First-principles data

Calculations on the band of the skeletal bend at CH bonded to two C and O (mixed with the skeletal bend at Al bonded to C and three O; rock of CH3 bonded to C; one mode per cell) at the reacting site after the step O-SiMe3* + AlMe2(OiPr) → O-AlMe(OiPr)* + SiMe4 (earlier: SiMe3(NMe2) binds at O-H and loses NMe2 as HNMe2) on α-cristobalite SiO$_{2}$(101) surface with 4.9 single silanol groups per nm² (1.6 nm² cell) with r²SCAN+rVV10 (remark: such values missed their lab check in r2SCAN+rVV10; the product may have lower forms) yield a harmonic frequency ω of 439 cm-1 and a harmonic freq. (deuterated, H → D) of 397 cm-1.